Calculated properties

formula  symmetry  functional  G [GPa]  Young's modulus E [GPa]  observed
BaF2  P-62m  r2SCAN  27  73  BaF2 (Fm-3m): Young's modulus = 65 GPa; BaF2 (fluorite, Fm-3m): shear modulus = 25.5 GPa (298 K, Hill average, pulse superposition)
Th2CsAs3  P-3m1, No. 164  r²SCAN+rVV10  27  69  -
InBaGeF  P4/nmm, No. 129  r²SCAN+rVV10  24  62  -
Ni9CuO10  P-1, No. 2  r²SCAN+U  95  247  -
Y2Hf2N3F2  R-3m  r2SCAN  68  163  -
Cu3Au-type ZnPt3  -  r2SCAN  72  196  -
Co25Fe2Mn11  P-1, No. 2  r2SCAN  95  240  -
Sn2SrN2  R-3m, No. 166  r²SCAN+rVV10  26  65  -
In8ZrRuB10O30  P1, No. 1  r2SCAN  77  202  -
AlThBa  R-3m, No. 166  r²SCAN+rVV10  13  33  -
Mg4ZrS5  P63/mmc  r2SCAN  62  151  -
Ni13La3B2  P6/mmm, No. 191  r2SCAN  68  178  -
super-Cmcm indium antimonide  -  r²SCAN+rVV10  21  55  InSb (F-43m): shear modulus = 23 GPa (isotropic average); InSb (zincblende, F-43m): Young's modulus = 61.9 GPa (isotropic polycrystal average)
Al2Ni3Mg3  R-3m, No. 166  r2SCAN  58  147  -
W6GdLa3O24  C2, No. 5  r2SCAN  27  71  -
CoCrB  Pnma, No. 62  r2SCAN  155  377  -
Ta7Hf9N24  C2, No. 5  r2SCAN  122  316  -
Au11Cu2K3  C2/m, No. 12  r2SCAN  29  78  -
tribarium tungstate  P21/c, No. 14  r2SCAN  32  87  -
SnAlPt4Ge2  Cmc21, No. 36  r2SCAN  57  153  -
BaSc2OTe2  P4/mmm  r2SCAN  13  35  -
W3TaCu4O16  P1, No. 1  r2SCAN  62  161  -
lithium triniobate  P21/c, No. 14  r2SCAN  61  154  -
Cs3Ti8O8N4  P-3m1  r2SCAN  45  120  -